Computed values

α-cristobalite SiO2(101) with 4.9 single silanols per nm², reaction In-O-H* + ZrCl4 → In-O-ZrCl3* + HCl (next cycle's ligand exchange; following O-H* + InMe3 → O-InMe2* + CH4 and then O-InMe2* + H2O → O-InMe(OH)* + CH4 and then O-InMe(OH)* + H2O → O-In(OH)2* + CH4; the grafted In is bonded to one O and one OH of the surface), 1.63 nm² cell
functional: r2SCAN+rVV10
remark: this method missed its lab check on barriers; a lower path may exist; the starting surface has a lower form
activation barrier (from the adsorbed state): 1.25 eV
transition-state energy (relative to the separated reactants): -0.84 eV
reverse barrier (from the adsorbed products): 0.02 eV
overall barrier (largest rise from any state to a later one, desorption included): 1.57 eV